crystal & symmetry & theory & result \\
\hline
PdPt6Sn & P4/mmm & r2SCAN meta-GGA & number of 5p electrons per tin atom in filled states 2.5; normalized first moment of the occupied Sn 5p projected density of states about E_F -5.35 eV \\
V2MnPd8 & C2/m & r2SCAN meta-GGA & number of 3d electrons per vanadium atom in filled states 3.7; normalized first moment of the occupied V 3d projected density of states about E_F -2.05 eV; number of 3d electrons per manganese atom in filled states 5.4; normalized first moment of the occupied Mn 3d projected density of states about E_F -3.10 eV; number of 4d electrons per palladium atom in filled states 9.3; normalized first moment of the occupied Pd 4d projected density of states about E_F -3.09 eV \\
Sn3O4 & P2_1/c & r2SCAN+rVV10 & number of 5s electrons per tin atom in filled states 1.2; DOS-weighted average of E − E_VBM over occupied Sn 5s states -5.01 eV; number of 5p electrons per tin atom in filled states 1.2; DOS-weighted average of E − E_VBM over occupied Sn 5p states -3.62 eV; number of 2p electrons per oxygen atom in filled states 5.0; DOS-weighted average of E − E_VBM over occupied O 2p states -3.63 eV \\
Tl5Br2Cl3 & C2/m & r2SCAN+rVV10 & number of 6s electrons per thallium atom in filled states 1.9; DOS-weighted average of E − E_VBM over occupied Tl 6s states -3.78 eV; number of 6p electrons per thallium atom in filled states 0.8; number of 4p electrons per bromine atom in filled states 5.4; DOS-weighted average of E − E_VBM over occupied Br 4p states -1.87 eV; number of 3p electrons per chlorine atom in filled states 5.4 \\
Y3NS3 & Pnma & r2SCAN meta-GGA & number of 4d electrons per yttrium atom in filled states 1.6; DOS-weighted average of E − E_VBM over occupied Y 4d states -2.73 eV; number of 2p electrons per nitrogen atom in filled states 4.1; DOS-weighted average of E − E_VBM over occupied N 2p states -1.17 eV; number of 3p electrons per sulfur atom in filled states 4.8; DOS-weighted average of E − E_VBM over occupied S 3p states -2.21 eV \\
GdMnSi & P4/nmm & r2SCAN meta-GGA & number of 3p electrons per silicon atom in filled states 3.3; normalized first moment of the occupied Si 3p projected density of states about E_F -2.80 eV \\
Ag2CoBr4 & I-42m & r2SCAN+U+rVV10 & number of 4d electrons per silver atom in filled states 9.9; DOS-weighted average of E − E_VBM over occupied Ag 4d states -2.10 eV; number of 3d electrons per cobalt atom in filled states 7.3; DOS-weighted average of E − E_VBM over occupied Co 3d states -3.75 eV; number of 4p electrons per bromine atom in filled states 5.5; DOS-weighted average of E − E_VBM over occupied Br 4p states -2.39 eV \\
CaPtTeO6 & P312 & r2SCAN meta-GGA & number of 2p electrons per oxygen atom in filled states 5.0; DOS-weighted average of E − E_VBM over occupied O 2p states -3.30 eV \\
plumboselite (Pb3O2(SeO3)) & Cmc2_1 & r2SCAN+rVV10 & number of 2p electrons per oxygen atom in filled states 4.9; DOS-weighted average of E − E_VBM over occupied O 2p states -2.84 eV \\
Pd8As2P & C2/m & r2SCAN meta-GGA & number of 4d electrons per palladium atom in filled states 9.2; normalized first moment of the occupied Pd 4d projected density of states about E_F -3.22 eV; number of 4s electrons per arsenic atom in filled states 1.6; normalized first moment of the occupied As 4s projected density of states about E_F -12.25 eV; number of 4p electrons per arsenic atom in filled states 3.4; normalized first moment of the occupied As 4p projected density of states about E_F -5.10 eV \\
LaOsRhB2 & F222 & r2SCAN meta-GGA & number of 4d electrons per rhodium atom in filled states 8.1; normalized first moment of the occupied Rh 4d projected density of states about E_F -3.27 eV; number of 2p electrons per boron atom in filled states 2.4; normalized first moment of the occupied B 2p projected density of states about E_F -3.73 eV \\
AsN4S4F5 & P2_1/m & r2SCAN+rVV10 & number of 3p electrons per sulfur atom in filled states 2.9; DOS-weighted average of E − E_VBM over occupied S 3p states -4.14 eV; number of 2p electrons per fluorine atom in filled states 5.6; DOS-weighted average of E − E_VBM over occupied F 2p states -4.45 eV \\
LaCo2In5 & Immm & r2SCAN meta-GGA & number of 5d electrons per lanthanum atom in filled states 2.0; normalized first moment of the occupied La 5d projected density of states about E_F -2.00 eV; number of 4f electrons per lanthanum atom in filled states 0.2; normalized first moment of the occupied La 4f projected density of states about E_F -1.02 eV; number of 3d electrons per cobalt atom in filled states 7.9; normalized first moment of the occupied Co 3d projected density of states about E_F -1.74 eV \\
LaIn6Sn & Cmmm & r2SCAN meta-GGA & number of 5d electrons per lanthanum atom in filled states 2.4; normalized first moment of the occupied La 5d projected density of states about E_F -2.37 eV; number of 4f electrons per lanthanum atom in filled states 0.2; normalized first moment of the occupied La 4f projected density of states about E_F -1.20 eV; number of 5s electrons per indium atom in filled states 1.2; normalized first moment of the occupied In 5s projected density of states about E_F -4.87 eV \\
La4P2Cl3 & P-3m1 & r2SCAN+rVV10 & number of 5d electrons per lanthanum atom in filled states 2.0; normalized first moment of the occupied La 5d projected density of states about E_F -3.03 eV; number of 4f electrons per lanthanum atom in filled states 0.2; normalized first moment of the occupied La 4f projected density of states about E_F -2.49 eV; number of 3p electrons per phosphorus atom in filled states 3.7; normalized first moment of the occupied P 3p projected density of states about E_F -2.84 eV \\
CrFe2B4 & Immm & r2SCAN meta-GGA & number of 3d electrons per chromium atom in filled states 5.1; normalized first moment of the occupied Cr 3d projected density of states about E_F -2.81 eV; number of 3d electrons per iron atom in filled states 6.8; normalized first moment of the occupied Fe 3d projected density of states about E_F -2.93 eV; number of 2p electrons per boron atom in filled states 2.6; normalized first moment of the occupied B 2p projected density of states about E_F -5.83 eV \\
C4H10ClNO2 & P2_1/c & r2SCAN+rVV10 & number of 2p electrons per nitrogen atom in filled states 3.8; DOS-weighted average of E − E_VBM over occupied N 2p states -7.07 eV; number of 3p electrons per chlorine atom in filled states 5.7; DOS-weighted average of E − E_VBM over occupied Cl 3p states -0.31 eV \\
PbCr5S8 & C2/m & r2SCAN meta-GGA & number of 6s electrons per lead atom in filled states 1.9; normalized first moment of the occupied Pb 6s projected density of states about E_F -8.51 eV; number of 6p electrons per lead atom in filled states 1.7; number of 3d electrons per chromium atom in filled states 4.7; normalized first moment of the occupied Cr 3d projected density of states about E_F -3.44 eV; number of 3p electrons per sulfur atom in filled states 4.7 \\
TlPb2InBr6 & R3 & r2SCAN+rVV10 & number of 5s electrons per indium atom in filled states 2.0; DOS-weighted average of E − E_VBM over occupied In 5s states -2.10 eV; number of 5p electrons per indium atom in filled states 0.8; number of 4p electrons per bromine atom in filled states 5.4; DOS-weighted average of E − E_VBM over occupied Br 4p states -2.06 eV \\
ScGa3Al2 & Cmmm & r2SCAN meta-GGA & number of 3p electrons per aluminum atom in filled states 1.9; normalized first moment of the occupied Al 3p projected density of states about E_F -4.73 eV \\
Sr3Ac2UP6 & C2/m & r2SCAN+rVV10 & number of 3p electrons per phosphorus atom in filled states 4.1; DOS-weighted average of E − E_VBM over occupied P 3p states -1.23 eV \\
Cd2ZrF8·6H2O & C2/c & r2SCAN+rVV10 & number of 4d electrons per cadmium atom in filled states 10; DOS-weighted average of E − E_VBM over occupied Cd 4d states -5.13 eV; number of 4d electrons per zirconium atom in filled states 1.5; DOS-weighted average of E − E_VBM over occupied Zr 4d states -3.51 eV; number of 2p electrons per oxygen atom in filled states 5.1; DOS-weighted average of E − E_VBM over occupied O 2p states -3.25 eV \\
In3Ga9Al2 & Immm & r2SCAN meta-GGA & number of 4p electrons per gallium atom in filled states 2.0; normalized first moment of the occupied Ga 4p projected density of states about E_F -3.99 eV; number of 3p electrons per aluminum atom in filled states 1.9; normalized first moment of the occupied Al 3p projected density of states about E_F -4.54 eV \\
AgPdSbS3 & P2_12_12_1 & r2SCAN meta-GGA & number of 4d electrons per silver atom in filled states 9.8; DOS-weighted average of E − E_VBM over occupied Ag 4d states -3.31 eV; number of 4d electrons per palladium atom in filled states 8.9; DOS-weighted average of E − E_VBM over occupied Pd 4d states -2.67 eV; number of 5s electrons per antimony atom in filled states 1.8; DOS-weighted average of E − E_VBM over occupied Sb 5s states -8.54 eV \\
Rb2Li2SnO4 & C2/m & r2SCAN meta-GGA & number of 2p electrons per oxygen atom in filled states 5.2; DOS-weighted average of E − E_VBM over occupied O 2p states -1.38 eV \\
Ti3NTe & Cmcm & r2SCAN meta-GGA & number of 3d electrons per titanium atom in filled states 2.9; normalized first moment of the occupied Ti 3d projected density of states about E_F -2.10 eV; number of 2p electrons per nitrogen atom in filled states 4.2; normalized first moment of the occupied N 2p projected density of states about E_F -5.32 eV; number of 5s electrons per tellurium atom in filled states 1.6; normalized first moment of the occupied Te 5s projected density of states about E_F -13.37 eV \\
VRh5Zn2 & I4/mmm & r2SCAN meta-GGA & number of 3d electrons per vanadium atom in filled states 3.7; normalized first moment of the occupied V 3d projected density of states about E_F -2.35 eV; number of 4d electrons per rhodium atom in filled states 8.4; normalized first moment of the occupied Rh 4d projected density of states about E_F -2.84 eV; number of 3d electrons per zinc atom in filled states 10; normalized first moment of the occupied Zn 3d projected density of states about E_F -7.19 eV \\
TiCu & P4mm & r2SCAN meta-GGA & number of 3d electrons per titanium atom in filled states 3.0; normalized first moment of the occupied Ti 3d projected density of states about E_F -1.53 eV; number of 3d electrons per copper atom in filled states 9.7; normalized first moment of the occupied Cu 3d projected density of states about E_F -3.51 eV \\
LaHfGe3 & P6_3/mmc & r2SCAN meta-GGA & number of 5d electrons per lanthanum atom in filled states 2.0; normalized first moment of the occupied La 5d projected density of states about E_F -3.04 eV; number of 4f electrons per lanthanum atom in filled states 0.2; normalized first moment of the occupied La 4f projected density of states about E_F -1.51 eV; number of 5d electrons per hafnium atom in filled states 3.2; normalized first moment of the occupied Hf 5d projected density of states about E_F -2.45 eV \\
Zr4GaN2 & Cmcm & r2SCAN meta-GGA & number of 2p electrons per nitrogen atom in filled states 4.1; normalized first moment of the occupied N 2p projected density of states about E_F -4.93 eV \\
CsNa2TeCl & Cmcm & r2SCAN+rVV10 & number of 3p electrons per chlorine atom in filled states 5.8; DOS-weighted average of E − E_VBM over occupied Cl 3p states -2.90 eV \\
KLaSiTe4 & P2_1 & r2SCAN+rVV10 & number of 3p electrons per potassium atom in filled states 6.0; DOS-weighted average of E − E_VBM over occupied K 3p states -13.94 eV; number of 5d electrons per lanthanum atom in filled states 1.8; number of 4f electrons per lanthanum atom in filled states 0.2; DOS-weighted average of E − E_VBM over occupied La 4f states -1.03 eV; number of 3p electrons per silicon atom in filled states 2.5 \\